First-principles data

Compound; Theory; Directionally averaged Drude plasma energy [eV]
cubic perovskite SrNbO₃; r²SCAN, from the Fermi surface; 4.83